Simulation summary

According to HSE06, a missing Si atom near the interface of SiO2 on the polar faces of 4H-SiC (in 4H-SiC, 5.8 Å from interface 1 on the Si face (0001) facing SiO2, bonded to 4 C) (remark: one site in one model; the defect moves or rebonds away from this site; this method missed its lab check) has a +1/0 CTL referenced to the VBM of amorphous SiO2 of 4.06 eV, a (+1/0) charge transition level below the CBM of amorphous SiO2 of 3.41 eV, a defect level (0/-2) above E_V of 4H-SiC of 2.40 eV, an E_CBM − ε(0/-2) in 4H-SiC of 0.74 eV, a 0/-2 CTL referenced to the VBM of amorphous SiO2 of 4.49 eV and a (0/-2) charge transition level below the CBM of amorphous SiO2 of 2.99 eV.